DFT results

compound  symmetry  system  method  result  experimental value
monoclinic Nb5Se2S2  C2/m  -  PET-OMat-S (machine-learned potential)  formation energy -0.8 eV per atom  -
w-aluminum nitride  -  (10-10)-oriented surface, slab thickness = 8.1 Å  PBEsol  calculated band gap 2.6 eV  bulk AlN (adamantine, P63mc): band gap = 6.2 eV (300 K)